Computed values

formula, space group, case, theory, remark, Ti-site bond distance averaged over the first neighbor shell [Å]
GeTi5C5Sn, #8, -, GGA-PBEsol, -, 2.170
Ti4S5SeTe2, #156, at 2 GPa, PBE+D3(BJ), doubtful: a label or description may not fit the structure that was computed, 2.432
Ti3Al4, C2/m, -, GGA-PBEsol, -, 2.808